Crystal & Symmetry & Theory & Remark & Result \\
\hline
tetragonal CuHgZnAlTe₄ & No. 82 & r2SCAN+rVV10 & - & E_form -0.4 eV per atom \\
cubic La₂W₃O₁₂ & No. 230 & r2SCAN0 & - & static dielectric constant 8 \\
AcVO4 & P21/c & r2SCAN & - & calculated band-gap energy 4.1 eV \\
tetragonal CaMgAu₄O₈ & No. 82 & HSE06 & - & calculated band-gap energy 3.1 eV \\
tetragonal Cr₃CN₂ & No. 123 & r2SCAN & - & site magnetic moment (max.) 1.69 Bohr magnetons; μ_0M_s 0.04 T; magnitude of the spin polarisation of the Fermi-level density of states 13 % \\
CoAuO2 & R-3m & r2SCAN+U & - & ρ 10.88 g/cm3; formation energy ΔE_cp relative to the most competing phases -36 meV atom⁻¹ \\
orthorhombic Cd₃O₂Se(021) surface & No. 63 & r2SCAN+rVV10 & perhaps lowered by a distortion & E_surf 0.5 J/m2 \\
hexagonal LuAlO₃ & No. 185 & HSE06 & - & calculated minimum direct energy gap 5.63 eV; calculated SOC-corrected band gap 5.61 eV \\